DFT results

Crystal & Symmetry & Case & Method & Remark & Result \\
\hline
(001)-oriented ordered CdS$_{0.5}$Se$_{0.5}$ surface & Pmmn & 7.8 Å thick & MS-PBEl & - & calculated energy band gap 0.29 eV \\
molybdenum chromium carbide MoCrC & P3m1 & - & GGA-PBEsol & - & average DOS within approximately ±0.4 eV of the Fermi level 0.708 states/eV per atom \\
copper gallium aluminum selenide Cu$_3$GaAl$_2$Se$_6$ & C2 & - & r²SCAN & - & lattice parameter a 7.922 Å; length of lattice vector b 11.06 Å; c-axis lattice parameter 12.52 Å \\
Ca3Pd2Au7 & C2/m & - & r2SCAN+SOC & doubtful: it includes the strain energy of another functional's geometry & formation energy -0.62 eV per atom \\
(010)-oriented ordered In$_{0.2}$Al$_{0.8}$As$_{0.4}$Sb$_{0.6}$ surface & Cm & 4.3 Å thick & GGA-PBEsol & - & surface energy σ 0.51 J m-2 \\
L12 MnNi$_3$ & - & germanium substituting for nickel, on 1 of 24 sublattice sites & SevenNet-0 (machine-learned potential) & - & substitution energy E$_{sub}$ -0.30 eV \\
Sc$_3$Rh$_2$Al intermetallic & P4/mmm & - & rev-vdW-DF2 & doubtful & average DOS within approximately ±0.2 eV of the Fermi level 0.462 states/eV per atom \\
(100)-oriented ordered In$_{0.5}$Al$_{0.5}$P$_{0.5}$As$_{0.5}$ surface & Pmn2$_1$ & 4.1 Å thick & r2SCAN+rVV10 & - & E$_{vac}$ − E$_{CBM}$ 3.65 eV \\
indium tin antimonide InSnSb & P3m1 & (11$\bar{2}$0) surface, 4.3 Å thick & HSE & doubtful: it includes the strain energy of another functional's geometry & surface energy σ 0.34 J m-2 \\
rubidium copper vanadium sulfide Rb$_2$CuVS$_4$ & Fddd & - & HSE & - & calculated energy band gap 2.36 eV \\
ordered Ba$_{0.5}$Sr$_{0.25}$Ca$_{0.25}$S & P2/m & - & GGA-PBEsol & - & calculated energy band gap 1.98 eV \\
niobium carbide NbC & P6$_3$/mmc & tantalum substituting for niobium (site 1 of 2), on 1 of 24 sublattice sites & GGA-PBEsol & - & average DOS within approximately ±0.4 eV of the Fermi level 0.381 states/eV per atom \\
HfAuIn & F-43m & Ag substituting for Au, 1 in 16 & rev-vdW-DF2 & doubtful: it includes the strain energy of another functional's geometry & substitution energy E$_{sub}$ 1.50 eV \\
Mn$_2$SCl$_2$ & C2/m & neutral sulfur vacancy, calculated in a cell of 30 atoms & HSE06+SOC & - & calculated width of the largest electronic gap close to E$_F$ 1.711 eV; calculated energy gap between occupied and unoccupied states 1.711 eV; net spin magnetic moment per cell 0.037 Bohr magnetons; maximum spin magnetic moment on a single atom 4.515 Bohr magnetons; magnitude of the largest atomic orbital magnetic moment 0.001 Bohr magnetons \\
Ni$_4$Au$_2$Cu$_2$Ag intermetallic & Cm & - & HISS & - & average DOS within approximately ±0.4 eV of the Fermi level 0.223 states/eV per atom; spin polarisation of the electronic states near the Fermi level -7.83 %; maximum spin magnetic moment on a single atom 0.976 Bohr magnetons \\
LiLa2FeO6 & R-3 & S substituting for O, 16.7% S & GGA-PBEsol & not the ground state & net spin magnetic moment per cell 3 Bohr magnetons; maximum spin magnetic moment on a single atom 2.216 Bohr magnetons \\
Ba$_2$YO$_3$F & P4/nmm & strontium substituting for barium (5-fold site), on 1 of 8 sublattice sites & r²SCAN & - & substitution energy E$_{sub}$ 0.10 eV \\
manganese sulfide MnS$_2$ & P$\bar{3}$m1 & two-dimensional (2D) nanosheet, 1 layer thick & LDA (VWN) & - & average DOS within approximately ±0.2 eV of the Fermi level 0.379 states/eV per atom; spin polarisation of the electronic states near the Fermi level -32.10 %; maximum spin magnetic moment on a single atom 2.792 Bohr magnetons \\
Ti2PtCuAl2 & P-6m2 & (11-20) surface, 8.7 Å film & GGA-PBEsol & - & workfunction 4.74 eV \\
ZrCu$_3$ intermetallic & P6$_3$/mmc & (0001) surface, 8.4 Å thick & GAM & - & average DOS within approximately ±0.2 eV of the Fermi level 0.863 states/eV per atom \\
ordered Ge$_{0.3125}$Si$_{0.6875}$ & Cm & neutral silicon vacancy (site 8 of 11), calculated in a cell of 32 atoms & r²SCAN & - & average outward movement of the atoms coordinating the defect site -0.114 Å; largest host-atom relaxation distance 0.366 Å \\
Zr$_{10}$Ga$_3$Bi$_3$ intermetallic & P$\bar{6}$2m & neutral bismuth vacancy, 32-atom cell, μ$_i$ = μ$_i$(pure element) & r²SCAN & - & defect formation energy 3.30 eV \\
Hf$_2$PdCu intermetallic & P4/mmm & (110) surface, 9.2 Å thick & PBEsol+DMFT & - & maximum PM-phase persistent d-shell moment 0.028 Bohr magnetons; largest instantaneous d-electron local moment 0.846 Bohr magnetons; effective mass enhancement 1.004 \\
Cs$_2$CaI$_3$Cl & Immm & - & WC & doubtful: the cell and its end members may not have kept one structure & mixing energy relative to Cs$_2$CaI$_4$ and Cs$_2$CaCl$_4$ in the I4/mmm structure -13.22 meV atom⁻¹ \\
Mg2Ir2Al & Immm & neutral Ir vacancy, 30-atom cell & r²SCAN & - & average DOS within approximately ±0.4 eV of the Fermi level 0.365 states/eV per atom \\
RhPt2Cu5 & I4/mmm & - & LDA+SOC & - & calculated energy band gap 0.00 eV \\
titanium aluminum arsenide Ti$_6$AlAs$_2$ & P$\bar{6}$2m & - & r2SCAN+D3(BJ)-ATM+SOC & - & formation energy -0.73 eV per atom \\
ordered WGe$_{0.5}$Si$_{1.5}$ & P2$_1$/m & antimony substituting for germanium, on 1 of 4 sublattice sites & r²SCAN & - & average DOS within approximately ±0.4 eV of the Fermi level 0.167 states/eV per atom \\
titanium tantalum vanadium silicide TiTa$_2$VSi$_8$ & C2 & neutral titanium antisite on the silicon site (next to 2 Si, 4 Ta and 2 V), calculated in a cell of 36 atoms & r²SCAN & - & average outward movement of the atoms coordinating the defect site 0.007 Å; largest host-atom relaxation distance 0.285 Å \\
AgPb$_2$ClBr$_4$ & C2/m & - & MACE-MPA-0+D3(BJ) (machine-learned potential) & - & G$_{VRH}$ 12.09 GPa; aggregate Young's modulus Y (VRH) 32.75 GPa; Voigt-Reuss-Hill Poisson ratio ν$_{VRH}$ 0.354; v$_L$ (polycrystal) 2.851 km s⁻¹; polycrystalline shear wave velocity 1.355 km s⁻¹; Debye temperature from elastic constants 150.1 K \\
Sc$_4$AsS$_2$ & P2$_1$/m & - & HSE12 & - & average DOS within approximately ±0.4 eV of the Fermi level 0.376 states/eV per atom \\
double perovskite Sr$_2$CuOsO$_6$ & - & - & SevenNet-0 (machine-learned potential) & - & V/N 12.7 Å³/atom \\